Computed values

| compound | symmetry | case | method | remark | result |
|---|---|---|---|---|---|
| rearranged form of fluorinated α-Al2O3(1-102), with terminal F and bridging F, after adsorbing 6.6 HF per nm² | - | 1.22 nm² cell | r2SCAN+rVV10 | a rebuilt layer, which a real surface needn't reach; from a provisional projection | mean ICOHP of the F–Al bonds of added F with 1 Al and 1 H neighbors -5.43 eV; mean ICOBI bond order per F–Al bond for added F bonded to 1 Al and 1 H 0.40; mean ICOHP(F–H) for added F with 1 Al and 1 H neighbours -5.63 eV; average F–H bond order (ICOBI) for added F coordinated to 1 Al and 1 H 0.39 |
| freestanding (10-10)-oriented film of wurtzite ZnO (P63mc, 6 cation layers thick) | - | 2×1 cell, bare, doped with 1 Ga for Zn and 1 N for O per 34 Å² cell, dopants in the outermost cation layer | r2SCAN on r2SCAN+rVV10 geometries | the same calculation in r2SCAN+rVV10 missed its lab check | E_seg of Ga from mid-film, negative = favorable -0.744 eV per Ga |
| α-cristobalite SiO2(101) surface with 4.9 single silanol groups/nm² | - | reaction O-H* + Ge(OEt)4 → O-Ge(OEt)3* + EtOH (first ligand exchange), 1.63 nm² cell | RPBE//r2SCAN+rVV10 | not checked against measurements | initial-state adsorption energy ΔE_ads (negative if energetically favourable) -0.03 eV; ΔE_rxn (separated reactants → separated products) -0.13 eV; reaction energy from separated reactants to separated products at the most favorable site found -0.02 eV |
| Ni3 Si1 | Pm-3m | W replacing Si, rich limits set by the pure elements or spontaneous vacancies, ignoring other compounds | optB86b-vdW on r2SCAN geometries | not checked against measurements | dissolution energy of W from bulk W (Ni-rich) -0.28 eV; dissolution energy of W from bulk W (Si-rich) 1.53 eV |
| Ru(0001) (clean) | - | band of the antisymmetric C-H stretch of CH3 bonded to Al (2 modes per cell) at the reacting site after the step AlMe3 → AlMe2* + Me*, 1.0 nm² cell | r2SCAN+rVV10 | the product may have lower forms | mean length of the bonds involved in the stretch 1.095 Å; axial component of the bond's Cartesian interatomic force constant 30.0 eV/Å² |
| hydroxylated (001) surface of anatase TiO2 with 4.7 terminal OH groups per nm² | - | O atom (bonded to Mo) of intact adsorbed MoOCl4, coverage 0.78 per nm² | r2SCAN on r2SCAN+rVV10 geometries | the real surface's full reconstruction is left out; less sure, as electrons probably drifted into a level that the hole pulls down | Bader charge on core-ionised O, counting the hole's positive charge -0.45 e; adsorbate's uptake of Bader electrons in response to core ionisation (overstates the charge transfer) 0.17 |
| Mo1 N1 | Pnma | Fe in solid solution, rich limits set by the pure elements or spontaneous vacancies, ignoring other compounds | RPBE on r2SCAN geometries | not checked against measurements; the perfect host can distort, which makes this less sure; this route is in doubt | activation energy for interstitial diffusion at equilibrium under Mo-rich conditions, referenced to the most stable site 6.02 eV; activation energy for interstitial diffusion at equilibrium under N-rich conditions, referenced to the most stable site 6.46 eV |
| monoclinic HfO2 | P2_1/c | Ta replacing Hf adjacent to La replacing Hf, charge +1, spin 1/2, about C1 symmetry, nucleus: O with 2 Hf at 2.04 to 2.09 Å, 1 O at 2.09 Å and 1 La at 2.35 Å, with the most spin | PBEsol on HSE06 geometries | - | ¹⁷O Fermi contact term -36.9 MHz; ¹⁷O anisotropic hfi parameter (A∥ − a)/2 -66.0 MHz; oxygen-17 quadrupole coupling constant (QCC) -6.14 MHz; Voronoi spin population of the atom 0.410 electrons |
| ZnO:Li,B (4.17 and 4.17 cat%, respectively), layered hexagonal structure with the layers fixed flat | - | stress-free, one quasi-random Zn44Li2B2O48 cell | DFT (LDA) | not checked against measurements | relative energy (wurtzite phase = 0) 139.0 meV per formula unit |
| interstitial-type O defect near the boundary of non-crystalline HfO2 on non-crystalline Al2O3 | - | 5.8 Å into the amorphous HfO2 from interface 1, bonded to 3 Hf + 1 O at charge +2, bonded to 4 Hf at charge -2 | HISS | one site in one model; the same calculation in HSE06 missed its lab check | (+2/0) charge transition level above the VBM of amorphous HfO2 1.57 eV |
| polar orthorhombic (Pca21) HfO2 with Ca on 3.12% of the cation sites and Nb on 6.25% of the cation sites | - | stress-free, one quasi-random Hf29Nb2CaO64 cell, uniform polarization reversal with oxygen crossing the cation planes, through Pbcm | HSE06 on r2SCAN+rVV10 geometries | not checked against measurements | energy barrier for polarization reversal 187.6 meV per formula unit |
| C1 N4 Si2 | Aea2 | Sc replacing C | hybrid DFT (HSE06) | less sure for a partly filled d or f shell; the host's gap may be too narrow; not checked against measurements | trap level Et − Ev (3+/2+) 1.35 eV; trap depth Ec − Et (3+/2+) 4.43 eV; trap level Et − Ev (0/1−) 2.68 eV; trap depth Ec − Et (0/1−) 3.11 eV |
| rutile TiO2 with 1 Mg for Ti and 1 O vacancy in 8 formula units | - | lowest arrangement found, (110) film clamped to the lattice of RuO2, space group P1, the ideal rutile cell's axes a ≤ b | r2SCAN+rVV10 | not checked against measurements; for one orientation of the dopants; the film keeps a shear from its dopants' order | a-axis length 4.503 Å; cell length b 4.507 Å; lattice constant c 3.106 Å |
| zinc-blende GaAs | F-43m | Zn replacing Ga adjacent to N replacing As, charge -1, atom: Zn with 1 N at 2.12 Å and 3 As at 2.51 Å, part of the defect | HSE06 ΔSCF on r2SCAN geometries | such values missed their lab check, which had only other elements; one k-point can split like atoms by about 0.3 eV | ΔEB(Zn 2p) relative to Zn_Ga (q = -1) 0.21 eV |
| dissociation of adsorbed Rh(CH2CHCH2)3 into adsorbed Rh(CH2CHCH2)2(CH2CHCH) and H on O-precovered Rh(111) (10.2 O atoms per nm²) | - | 1.57 nm² cell | harmonic transition-state theory on optB88-vdW//rev-vdW-DF2 | the same calculation in rev-vdW-DF2 missed its lab check on clean surfaces' barriers; an adsorbed state may be short-lived; may be too fast, as any rise to the separated fragments isn't counted | log10 kf(200 °C) in s⁻¹ 5.7; log10 kf(300 °C) in s⁻¹ 7.0; log10 kf(400 °C) in s⁻¹ 7.9 |
| Ge-H bond oxidation by H2O2 in water (SiGe cluster model GeH(SiH3)F-H) | - | 3 further explicit waters, etchant at 1 mol/L, an alternative to the lowest path found, one-step oxidation | r2SCAN-D4/SMD//B3LYP-D4 | this method missed its lab check; ωB97M-V's barriers for Ge and SiGe are far above those from measured etch rates | largest free energy barrier at 25 °C measured from the reactants or any preceding minimum 103.5 kJ mol⁻¹ |
| Zr adatom on freestanding 1T-PtSe2 (monolayer) with an isolated Pt vacancy | - | - | RPBE on r2SCAN+rVV10 geometries | the same calculation in r2SCAN+rVV10 missed its lab check; may not be converged; the atom pulls one of the sheet's from its place | ETS − E_free atom for penetration through the sheet -5.46 eV; energy at the top of the pass-through path measured from the adatom state on the pristine monolayer -2.17 eV |
| a-ZrO2/a-Al2O3 stack | - | Zr atom (bonded to 6 O at 2.06 to 2.33 Å and 1 Al at 3.19 Å; 2.3 Å from the defect's centre; 0.6 Å into the amorphous ZrO2 from the interface) at an O vacancy (charge 0; 0.9 Å into the amorphous Al2O3 from the interface) in a stack | r2SCAN ΔSCF on HSE06 geometries | atoms' shifts narrowly missed their lab check; one small model of the interface; includes a wider rearrangement of the stack | Zr 3d chemical shift relative to the same atom in the absence of the defect -0.70 eV |
| the reaction AlH(Cp)* → AlH* + (Cp)* on Al/Cu-terminated θ-CuAl2(101) | - | - | rev-vdW-DF2 | DFT didn't follow the whole path | Al–C distance in the transition state, breaking bond 2.44 Å; ν_imag of the transition state (magnitude, slab frozen) 85 cm-1; q_Bader(ads) at the TS -0.59 e; zero-point energy correction to the forward activation energy -0.05 eV |
| diamond cubic Si | - | interstitial Ni adjacent to Ga at a substitutional site, net spin 1 μB at charge 0 and 0 μB at charge -1 | hybrid DFT (HSE06) | such values missed their lab check | PL band width W(0 K) for electron capture by the 0 state 0.09 eV; emission bandwidth at 0 K for hole capture by a center of charge -1 0.09 eV |
| amorphous In-Ga-Zn-O (In:Ga:Zn = 1:1:2) | - | Zn atom (neighbours O at 1.93, 1.97 and 2.01 Å; H at 1.65 Å; nearest metal Zn at 2.77 Å; 1.65 Å from the defect) at interstitial H (charge -1; as H on metal; nearest metals Zn at 1.6 Å, Ga at 1.7 Å, Ga at 3.5 Å, In at 3.5 Å and In at 3.6 Å) | DFT (r2SCAN) | such values missed their lab check; a learned potential made the glass; usually not the lowest form at this charge | nuclear quadrupole coupling constant C_Q of ⁶⁷Zn 9.0 MHz; η (EFG) 0.45 |
| C | Fd-3m | Mg on C's site next to a vacancy of C, charge -3, spin 1/2, about Ci symmetry, nucleus: C with 4 C at 1.53 to 1.55 Å, 2.43 Å from the atom with the most spin, mean of 2 alike | hybrid DFT (HSE06) | - | smallest-magnitude principal value of the ¹³C hyperfine tensor 9.30 MHz; intermediate-magnitude principal value of the ¹³C hyperfine tensor 9.35 MHz; largest-magnitude principal value of the ¹³C hyperfine tensor 14.5 MHz; core-polarization contribution to the ¹³C isotropic hyperfine coupling constant -1.58 MHz |
| adsorbed N2O → adsorbed NO + adsorbed N on Ir(111) bearing 2.5 Me-amd ligands per nm² | - | 1.61 nm² cell, Me-amd: N,N'-dimethylacetamidinate | optB88-vdW//rev-vdW-DF2 | the same calculation in rev-vdW-DF2 missed its lab check on clean surfaces' barriers; the barrier may be too high, as the path starts above the reactants' lowest state | activation energy from the adsorbed reactant 0.76 eV; Ea,rev (from separately adsorbed products) 1.76 eV; transition-state energy referenced to the vapor-phase reactant -0.37 eV |
| bare (010) β-Ga2O3 | - | surface Ga atom (bonded to 3 O, and to Cl of the adsorbate; 0.2 Å below the adsorbate-free surface's top heavy atom; one of 2 alike) beside reacted AlCl3 (split into AlCl2 (on Ga and O) and Cl (on Ga)), coverage 0.73 per nm² | r2SCAN ΔSCF on r2SCAN+rVV10 geometries | its lab check passed, but had no case like this; the surface is metastable, as it has a lower form; its calibration, in a metal, may not carry over; other products may be lower | Ga 2p3/2 binding energy (referenced to the vacuum level of the adsorbate-free surface, calibrated to one measured line) 1123.25 eV |